* Fe6GeIn (P4/mmm, No. 123): PET-OMat-S (machine-learned potential) bulk modulus 126 GPa
* TiSb (P213), on the lattice of ZrSb: GGA-PBEsol bulk modulus 55 GPa
* CdO6Sc2Sn (R3, No. 146): SevenNet-l3i5 (machine-learned potential) bulk modulus 154 GPa
* NaInAs (C2/m): GGA-PBEsol bulk modulus 30 GPa
* MnRhZr2 (Immm, No. 71): MACE-MPA-0 (machine-learned potential) bulk modulus 127 GPa
* HfMo2N4V (P3m1, No. 156): PET-MAD-S 1.6 (machine-learned potential) bulk modulus 293 GPa
* AuFeHfSi2 (I-4m2, No. 119): GGA-PBEsol bulk modulus 186 GPa
* BrCaHO (P6_3mc, No. 186): GGA-PBEsol bulk modulus 44 GPa
* Cu3V (Pmmn, No. 59): HSE bulk modulus 163 GPa
* CdHgS6Zn4 (P3m1, No. 156): GGA-PBEsol bulk modulus 70 GPa
* Au3Ba2Ga4Pd (P-4m2, No. 115): r²SCAN bulk modulus 69 GPa
* AlAs2In2Sb (P-3m1, No. 164): PET-OMAD-S (machine-learned potential) bulk modulus 64 GPa
* 9R-zinc sulfide: PET-OMat-S (machine-learned potential) bulk modulus 72 GPa [measured: ZnS (zincblende, F-43m): bulk modulus = 77 GPa]
* Cu2ZnTiS4 (I-4): PET-MAD-S 1.6 (machine-learned potential) bulk modulus 82 GPa
* Li3VSSe3 (R3m): GGA-PBEsol bulk modulus 11 GPa
* CuGa2Te4 (Aem2, No. 39): MACE-MPA-0 (machine-learned potential) bulk modulus 28 GPa